Calculations on the (001) tetragonal CrNi<sub>4</sub> surface [No. 87] (film thickness 3.4 Å) with r2SCAN meta-GGA yield a surface formation energy of 2.20 J/m^2.
Calculations on O substituting for N (O<sub>N</sub>) (site 2 of 5) in monoclinic GaAl<sub>5</sub>N<sub>5</sub>P [No. 8] (1/15 substitution) with HSE06 hybrid DFT yield a theoretical max. energy gap near E<sub>F</sub> of 0.743 eV and a theoretical gap between the highest occupied and lowest unoccupied levels of 0.000 eV.
Calculations on the (010) surface of Pd2B [Pnnm] (7.6 Å film) with r2SCAN+SOC yield a theoretical band-gap energy of 0.00 eV.
With r2SCAN+rVV10, we obtain for orthorhombic V<sub>4</sub>Ni<sub>2</sub>Pd [No. 65] a formation energy of -0.12 eV per atom.